Simulation summary

Within DD-r2SCAN, the O self-interstitial complexed with the O self-interstitial (O$_{i}$–O$_{i}$) in low quartz (silicon(IV) oxide) (in its lowest form at each charge) (remark: the supercell may bias an open shell's anisotropy; not checked against measurements) is found to have a P$_{min}$ (q = -1, E$_{F}$ at VBM), lowest principal value of the elastic dipole tensor P$_{ij}$ (P > 0 for expansion) of 6.5 eV, a middle principal elastic dipole moment at charge -1, Fermi level at VBM (sign convention: positive expands the crystal) of 8.2 eV and a maximum eigenvalue of the elastic dipole tensor P$_{ij}$ for q = -1 and E$_{F}$ = E$_{VBM}$ (positive = expansive) of 13.5 eV.
Within HSE06 on r2SCAN geometries, an O atom (bonded to 2 In and 2 Zn; 3.63 Å from the defect) at an O vacancy (charge 0; the missing O was bonded to 3 In and 1 Zn; nearest metals Zn at 1.6 Å, In at 1.6 Å, In at 2.3 Å, In at 2.5 Å and Ga at 3.6 Å) in amorphous InGaZnO$_{4}$ (remark: such values missed their lab check; a learned potential made the glass; the sign means little, as η is near 1) is found to have a ¹⁷O quadrupole coupling C_Q (eQV_zz/h) of 2.84 MHz.